Cl/Si0.5Ge0.5(100)-(2×1) at a coverage of one Cl on each dimer atom, etch step (*Ge)(*Si)GeCl2 + H(g) → (*Si)GeHCl2 + *Ge• (H• breaking the Ge-Ge back bond; once the site has reacted with 1 Cl2), at a site with one Ge that starts bonded to Cl at 2.18, Cl at 2.27, Si at 2.44 and Ge at 2.52 Å, whose 2.52 Å bond breaks, 1.22 nm² cell; r²SCAN+rVV10 (remark: includes the strain of a crowded layer; one random arrangement of the alloy; other bonds change too); ΔZPE of reaction, from isolated reactants to product 0.22 eV
one P atom on unsupported pristine monolayer WS2 in the 1H phase, at the transition state for permeation; HSE06-D3(BJ) on r²SCAN+rVV10 geometries (remark: the spin state depends on the k-mesh); magnetic moment from the integrated net spin density 1 μB; calculated electronic bandgap at the Gamma point (periodic sheet, 81 atoms) 0.33 eV
first intermediate in the aqueous cleavage of the Si-Si bond of SiF3-SiH2OH (a cluster model of silicon) by water, 3 further explicit waters, in pure water, associative path; at this point: adduct; B3LYP-D4/C-PCM; Si–Si_LG distance (LG: leaving group) 2.343 Å; internuclear separation R(Si–O) of the new bond 1.692 Å; angle subtended at the central atom by the added group and the leaving group 121 degrees
PbZr0.5Ti0.5O3(001) thin-film capacitor (polar tetragonal P4mm phase) with Ir-terminated IrAl(001) electrodes at zero bias (short circuit), 17 cation planes thick, ending in PbO, ordered alloy, CsCl-type IrAl strained to fit the film, abrupt single-domain model, planes counted from the interface that the polarization points away from; r²SCAN+rVV10 (remark: not checked against measurements; the electrode is strained by up to 5.7%); layer-averaged cation Bader charge (cation layer 1) 1.38 e; layer-averaged cation Bader charge (cation layer 2) 2.45 e; layer-averaged cation Bader charge (cation layer 3) 1.40 e; layer-averaged cation Bader charge (cation layer 4) 2.45 e; layer-averaged cation Bader charge (cation layer 5) 1.40 e; layer-averaged cation Bader charge (cation layer 6) 2.45 e
Si-terminated PtSi(011) with subsurface interstitial F, cell axes with b < a < c, 1.3 F/nm², most stable site 2.37–4.73 Å below the surface; r²SCAN+rVV10 on rescaled rev-vdW-DF2 geometries (remark: the same calculation in rev-vdW-DF2 missed its lab check on pure metals); ΔE_abs(F) vs. HF(g) − ½ H2(g) (< 0 exothermic) 2.04 eV; energy with respect to surface-adsorbed F 4.08 eV
the gas-phase protolysis MoH(O)2Cl + H2 → MoH2(O)2 + HCl; ωB97X-D3(BJ); r(Mo–H) for the bond formed in the first product 1.72 Å; Mayer bond order of the first product's new molybdenum–hydrogen bond 0.94; first product's Hirshfeld charge on molybdenum 0.86 e; length of the newly formed H–Cl bond in the second product 1.28 Å; Mayer bond order of the new H-Cl bond in the second product 0.99
(001)-oriented polar orthorhombic Hf0.5Zr0.5O2 (space group Pca2_1) between short-circuited (110)-oriented tantalum electrodes, 8 cation planes thick, ordered alloy, bcc Ta strained to fit the film, abrupt single-domain model, polarization counted from cubic fluorite, polarized from bottom to top, with one O moved from the film's outermost layer into the electrode at the bottom interface, one per 79 Å², neutral cell, planes counted from the interface that the polarization points away from; r²SCAN+rVV10 (remark: not checked against measurements); DOS(E_F) of cation plane 1 0.16 per eV per cation; DOS(E_F) of cation plane 2 0.0098 per eV per cation; DOS(E_F) of cation plane 3 0.00072 per eV per cation; DOS(E_F) of cation plane 4 6.8e-05 per eV per cation; DOS(E_F) of cation plane 5 8.8e-05 per eV per cation; DOS(E_F) of cation plane 6 0.0011 per eV per cation
one Ar atom on free-standing monolayer 1H-MoS2 with a double S vacancy spanning both faces at minimum separation, at the transition state for permeation; r²SCAN+rVV10 (remark: bonds of the sheet break open; new bonds form within the sheet); calculated electronic bandgap at the Gamma point (periodic sheet, 79 atoms) 0.60 eV